First-principles data

ωB97M-V without VV10//ωB97X-D3(BJ) predicts that gaseous SF4Br (name: bromotetrafluorosulfur) (remark: a species has a lower, rearranged form) has a dipole moment of 0.96 D. ωB97M-V without VV10//ωB97X-D3(BJ) predicts that gaseous YCl3(NHMe2) (name: trichloro(dimethylamine)yttrium) has a dipole moment of 5.52 D.